{"compound": "N_O in amorphous In-Ga-Zn-O (In:Ga:Zn = 2:1:2)", "system": "averaged over sites", "method": "DD-PBE0", "remark": "a learned potential made the glass; not checked against measurements, and a related check on crystals missed; a single hole may be bound too weakly", "U_eff [eV]": -0.12}
{"compound": "amorphous mixed oxide of indium, gallium and zinc in the atomic proportions 2:3:1", "system": "O atom (bonded to 1 In and 2 Ga at 1.86 to 2.15 Å), quenched, defect-free, sample ID 2", "method": "r2SCAN with semicore states", "remark": "such values missed their lab check; a learned potential made the glass", "electric quadrupole coupling constant C_Q of the O-17 nucleus [MHz]": 5.17}
{"compound": "OH/H-terminated AlN(10-10) (one OH on each top-layer Al, one H on each top-layer N)", "system": "Cl atom (in Cl3Hf; bonded to Hf; one of 3 alike) of the adsorbed product of the step O-H* + HfCl4 → O-HfCl3* + HCl, coverage 1.08 × 10¹⁴ cm⁻²", "method": "PBEsol ΔSCF on r2SCAN+rVV10 geometries", "remark": "its lab check passed, but had no case like this; the surface is metastable, as it has a lower form; the product may have lower forms", "binding energy E_b of the chlorine 2p3/2 level with respect to the vacuum level of the surface without adsorbates (calibrated to one measured line) [eV]": 203.45}
{"compound": "gas-phase dissociative electron attachment e⁻ + SiHMe3 → SiHMe2⁻ + CH3", "method": "ωB97M-V//ωB97X-D3(BJ)", "remark": "not checked against measurements", "E_th (thermochemical, 0 K) [eV]": 2.95}
{"compound": "NH2NH on Mo(110)", "method": "rev-vdW-DF2", "net charge of the adsorbed species by Bader analysis [e]": -0.50, "ΔΦ (after minus before adsorption) at one adsorbate per 1.12 nm² [eV]": -0.76, "highest harmonic wavenumber of the adsorbate [1/cm]": 3339}
{"compound": "Si44N62H26 supercell representing amorphous SiN:H with 20 at% H", "system": "one He atom", "method": "rev-vdW-DF2 on r2SCAN+rVV10 geometries", "remark": "not checked against measurements; the glass is a bond-switching model", "energy barrier for permeation from the gas phase to the highest saddle point on the most favourable path through the glass, median across 5 simulation cells [eV]": 0.72, "activation energy for diffusion, from the most stable site to the top of the easiest path through the glass (median of 5 cells) [eV]": 0.64}
{"compound": "elementary step *PO → *O + *P on Ru(0001)", "method": "harmonic transition-state theory on rev-vdW-DF2", "remark": "this method missed its lab check on barriers", "log₁₀ of the forward rate constant k_f (s⁻¹) at 200 °C": 4.8, "log₁₀ of the forward rate constant k_f (s⁻¹) at 300 °C": 6.2, "log₁₀ of the forward rate constant k_f (s⁻¹) at 400 °C": 7.1, "log10 of the backward rate constant in site⁻¹ s⁻¹ at 300 °C and unit coverages": -0.4}
{"compound": "rock salt AlN with Ca on 4.17% of the cation sites and O on 4.17% of the anion sites", "system": "stress-free, one quasi-random Al46Ca2N46O2 cell", "method": "r2SCAN+rVV10", "remark": "not checked against measurements", "a-axis lattice constant [Å]": 4.073}